Simulation summary

Ga$_{3}$Co$_{4}$Mn [R-3m, no. 166], -2.4% biaxial strain in the (0001) plane by DFT (r2SCAN) => net moment 0.70 μB per atom
MnFe5 [F-43m], at 5 GPa by DFT-PBEsol => net moment 2.24 μB per atom
InGeCrF$_{6}$ [P3, no. 143], -1.5% uniaxial strain along [11-20] by hybrid DFT (HSE06) => net moment 0.33 μB per atom
Ce$_{2}$O$_{2}$Te [P-3m1, no. 164] by TM => net moment 0.40 μB per atom
Zn$_{2}$RhGd$_{3}$ [P4/mmm, no. 123] by DFT (LDA) => net moment 3.71 μB per atom
MnFeInGa [Pmmm] by DFT (r2SCAN) => net moment 1.49 μB per atom
Sr2CrNbO6 [C2/m], +3% uniaxial strain along [010] by DFT-PBEsol (remark: not the ground state) => net moment 0.30 μB per atom
FeCrW$_{2}$ [Fm-3m, no. 225], on the lattice of Ta2CrFe by v2-sregTM => net moment 0.46 μB per atom